Simulation summary

When C on O's site in wurtzite ZnO in P63mc (charge -1, spin 1/2, about C1 symmetry, nucleus: Zn with 1 C at 1.96 Å and 3 O at 1.98 to 2.03 Å, 1.96 Å from the atom with the most spin) is calculated with PBEsol on HSE06 geometries, the quadrupole coupling constant of ⁶⁷Zn is -11.5 MHz and the local spin population from Voronoi analysis is 0.075 electrons.